Calculated properties

[PBEsol at r²SCAN's lattice] monoclinic HfO2, N at the O position adjacent to Si at the Hf position, net charge +3, oxygen site of coordination number 3, defect symmetry C1: mean distance from N to 2 O neighbours (for the defect's N) = 1.428 Å, mean distance from Si to 3 O neighbours (for the defect's Si) = 1.752 Å
[HSE06 at r²SCAN's lattice] MgO (Fm-3m), N on O's site next to Na on Mg's site, charge +3, C1 symmetry: mean distance from N to 2 O neighbours (for the defect's N) = 1.362 Å